First-principles data

With r2SCAN+rVV10, we obtain for a surface O atom (bonded to H and Zr, and to Al of the adsorbate; 0.2 Å above the adsorbate-free surface's top heavy atom) beside intact adsorbed AlMe2Cl on hydroxylated m-ZrO$_2$(-111) at a bridging OH coverage of 4.5 nm⁻² (surface coverage 0.75 nm⁻²) (remark: partly dissociated, with a bond stretched by over 18%; a bond of the surface opens) a d(O–H) of 0.96 Å, a d(O–Zr) of 2.16 Å and a substrate–adsorbate bond distance d(O–Al) of 1.90 Å.

With r2SCAN+rVV10, we obtain for a surface O atom (bonded to H and Si, and to Al of the adsorbate; donating an H bond to O; level with the adsorbate-free surface's top heavy atom) beside intact adsorbed AlMeCl2 on Si(100)-(2×1) with every dimer capped by one OH and one H, the OH groups aligned on one side of the row (surface coverage 0.85 nm⁻²) (remark: the surface is metastable, as it has a lower form) a d(O–H) of 0.99 Å, a d(O–Si) of 1.75 Å, a substrate–adsorbate bond distance d(O–Al) of 1.86 Å and a H···O distance of the donated hydrogen bond of 1.83 Å.